Calculations on the gas-phase ligand exchange YCp3 + AlH3 → YHCp2 + AlH2Cp with collision-limit rate theory on ωB97M-V//ωB97X-D3(BJ) (remark: not checked against measurements; no saddle was found, and the real rate may be far lower) yield an upper bound on log10 k_HPL at 100 °C (k in cm³/molecule/s) of -19.2, an upper bound on log10 k_HPL at 200 °C (k in cm³/molecule/s) of -16.3, an upper bound on log10 k_HPL at 300 °C (k in cm³/molecule/s) of -14.4 and an upper bound on log10 k_HPL at 400 °C (k in cm³/molecule/s) of -13.0.
Calculations on the oxidative addition reaction Rh(CH2CHCH2)(CO) + HBr → RhH(CH2CHCH2)Br(CO) in the gas phase with collision theory for hard spheres 5 Å across (remark: not checked against measurements; no saddle was found, and the real rate may be far lower; may be far slower at low pressure) yield an upper bound on log10 k_HPL at 100 °C (k in cm³/molecule/s) of -9.5, an upper bound on log10 k_HPL at 200 °C (k in cm³/molecule/s) of -9.5, an upper bound on log10 k_HPL at 300 °C (k in cm³/molecule/s) of -9.4 and an upper bound on log10 k_HPL at 400 °C (k in cm³/molecule/s) of -9.4.
Calculations on the abstraction by Br in the gas phase, Al(CH3CH(CH3)O)(CH3)2 + Br → Al(CH3CH(CH2)O)(CH3)2 + HBr with collision-limit rate theory on PW6B95-D3(BJ)//ωB97X-D3(BJ) (remark: no saddle was found, and the real rate may be far lower; the pair may be trapped as a complex) yield an upper bound on log10 k_HPL at 100 °C (k in cm³/molecule/s) of -17.1, an upper bound on log10 k_HPL at 200 °C (k in cm³/molecule/s) of -15.1, an upper bound on log10 k_HPL at 300 °C (k in cm³/molecule/s) of -13.8 and an upper bound on log10 k_HPL at 400 °C (k in cm³/molecule/s) of -12.9.
Calculations on the gas-phase abstraction MoH2(EtCp)2 + O → MoH(EtCp)2 + OH with collision theory for hard spheres 5 Å across (remark: not checked against measurements; no saddle was found, and the real rate may be far lower; one step's saddle wasn't found in DFT; the pair may be trapped as a complex) yield an upper bound on log10 k_HPL at 100 °C (k in cm³/molecule/s) of -9.2, an upper bound on log10 k_HPL at 200 °C (k in cm³/molecule/s) of -9.2, an upper bound on log10 k_HPL at 300 °C (k in cm³/molecule/s) of -9.2 and an upper bound on log10 k_HPL at 400 °C (k in cm³/molecule/s) of -9.1.
With collision-limit rate theory on ωB97M-V//ωB97X-D3(BJ), we obtain for gas-phase ligand exchange between TaH3I2 and AlH3 to form TaH4I and AlH2I (remark: not checked against measurements; no saddle was found, and the real rate may be far lower; one step's saddle wasn't found in DFT; the pair may be trapped as a complex) an upper bound on log10 k_HPL at 100 °C (k in cm³/molecule/s) of -13.6, an upper bound on log10 k_HPL at 200 °C (k in cm³/molecule/s) of -12.5, an upper bound on log10 k_HPL at 300 °C (k in cm³/molecule/s) of -11.7 and an upper bound on log10 k_HPL at 400 °C (k in cm³/molecule/s) of -11.2.
Calculations on the gas-phase ligand exchange ScCp2Cl + AlCl3 → ScCpCl2 + AlCpCl2 with collision-limit rate theory on PBE0-D3(BJ)//ωB97X-D3(BJ) (remark: not checked against measurements; no saddle was found, and the real rate may be far lower; the pair may be trapped as a complex) yield an upper bound on log10 k_HPL at 100 °C (k in cm³/molecule/s) of -14.1, an upper bound on log10 k_HPL at 200 °C (k in cm³/molecule/s) of -12.8, an upper bound on log10 k_HPL at 300 °C (k in cm³/molecule/s) of -11.9 and an upper bound on log10 k_HPL at 400 °C (k in cm³/molecule/s) of -11.3.
With collision-limit rate theory on PBE0-D3(BJ)//ωB97X-D3(BJ), we obtain for the vapor-phase conversion of YCl3 to Y(N(CH3)2)Cl2 by protonolysis with HN(CH3)2 (byproduct HCl) (remark: the same calculation in ωB97M-V missed its lab check on rates; no saddle was found, and the real rate may be far lower; the pair may be trapped as a complex) an upper bound on log10 k_HPL at 100 °C (k in cm³/molecule/s) of -24.9, an upper bound on log10 k_HPL at 200 °C (k in cm³/molecule/s) of -21.8, an upper bound on log10 k_HPL at 300 °C (k in cm³/molecule/s) of -19.7 and an upper bound on log10 k_HPL at 400 °C (k in cm³/molecule/s) of -18.3.
With collision-limit rate theory on ωB97M-V//ωB97X-D3(BJ), we obtain for the gas-phase ligand exchange Zr(N(CH3)2)4 + Al(CH3)3 → Zr(N(CH3)2)3(CH3) + Al(N(CH3)2)(CH3)2 (remark: not checked against measurements; no saddle was found, and the real rate may be far lower; the pair may be trapped as a complex) an upper bound on log10 k_HPL at 100 °C (k in cm³/molecule/s) of -10.4, an upper bound on log10 k_HPL at 200 °C (k in cm³/molecule/s) of -10.2, an upper bound on log10 k_HPL at 300 °C (k in cm³/molecule/s) of -10.0 and an upper bound on log10 k_HPL at 400 °C (k in cm³/molecule/s) of -9.9.
Calculations on gas-phase ligand exchange between NbHF4 and BH3 to form NbH2F3 and BH2F with collision-limit rate theory on PW6B95-D3(BJ)//ωB97X-D3(BJ) (remark: not checked against measurements; no saddle was found, and the real rate may be far lower) yield an upper bound on log10 k_HPL at 100 °C (k in cm³/molecule/s) of -11.3, an upper bound on log10 k_HPL at 200 °C (k in cm³/molecule/s) of -10.7, an upper bound on log10 k_HPL at 300 °C (k in cm³/molecule/s) of -10.3 and an upper bound on log10 k_HPL at 400 °C (k in cm³/molecule/s) of -10.1.
Calculations on gas-phase ligand exchange between TiH2I2 and AlH3 to form TiH3I and AlH2I with collision-limit rate theory on ωB97M-V//ωB97X-D3(BJ) (remark: not checked against measurements; no saddle was found, and the real rate may be far lower; the pair may be trapped as a complex) yield an upper bound on log10 k_HPL at 100 °C (k in cm³/molecule/s) of -14.1, an upper bound on log10 k_HPL at 200 °C (k in cm³/molecule/s) of -12.9, an upper bound on log10 k_HPL at 300 °C (k in cm³/molecule/s) of -12.1 and an upper bound on log10 k_HPL at 400 °C (k in cm³/molecule/s) of -11.6.
With collision-limit rate theory on PW6B95-D3(BJ)//ωB97X-D3(BJ), we obtain for the gas-phase protolysis Ir(acac)(CO)2 + (CH3)3CNH2 → Ir((CH3)3CNH)(CO)2 + Hacac (Hacac: acetylacetone (enol), acac: acetylacetonate) (remark: the same calculation in ωB97M-V missed its lab check on rates; no saddle was found, and the real rate may be far lower) an upper bound on log10 k_HPL at 100 °C (k in cm³/molecule/s) of -25.4, an upper bound on log10 k_HPL at 200 °C (k in cm³/molecule/s) of -21.8, an upper bound on log10 k_HPL at 300 °C (k in cm³/molecule/s) of -19.5 and an upper bound on log10 k_HPL at 400 °C (k in cm³/molecule/s) of -17.8.
With collision-limit rate theory on PBE0-D3(BJ)//ωB97X-D3(BJ), we obtain for gas-phase ligand exchange between SnHCl and BH3 to form SnH2 and BH2Cl (remark: not checked against measurements; no saddle was found, and the real rate may be far lower; the pair may be trapped as a complex) an upper bound on log10 k_HPL at 100 °C (k in cm³/molecule/s) of -14.1, an upper bound on log10 k_HPL at 200 °C (k in cm³/molecule/s) of -13.0, an upper bound on log10 k_HPL at 300 °C (k in cm³/molecule/s) of -12.3 and an upper bound on log10 k_HPL at 400 °C (k in cm³/molecule/s) of -11.9.